Within HSE06@PBE, I6 K4 Pb1 (Pbam) ([001] axis strained uniaxially by +3%) is found to have a theoretical smallest direct gap of 3.784 eV.

C6 Hf2 Nb1 Ti3 (C2/m) (biaxially strained by -3.6% in the (001) plane) was studied in DFT (r2SCAN), where its longest distance from Ti to its first shell of neighbours equals 2.260 Å and its strain normal to the (001) plane equals 1.845 %.

Within LDA (VWN), Ba2 Nb1 O6 Sc1 (Pmm2) (biaxially strained by +2.4% in the (010) plane) is found to have a theoretical smallest direct gap of 1.570 eV.

A two-dimensional crystal of Mg3 O4 Sn1 was studied in DFT-PBE (remark: doubtful), where its electron affinity equals 2.96 eV.

Al1 As1 Ga1 Sb1 (P3m1) (biaxially strained by +1% in the (0001) plane) was studied in DFT-PBEsol, where its theoretical band gap equals 0.21 eV.

Cu2 Ge1 Te3 (Imm2) was studied in DFT-PBEsol, where its longest distance from Ge to its first shell of neighbours equals 2.701 Å.

Within PBE0@PBE, Bi1 K1 O2 (R-3m) is found to have a theoretical smallest direct gap of 3.522 eV.

Co1 Cu1 (C2/m) (C2/m ordered phase) was studied in EAM (force field), where its transverse speed of sound in a polycrystal equals 2.615 km/s and its elastic Debye temperature equals 386.0 K.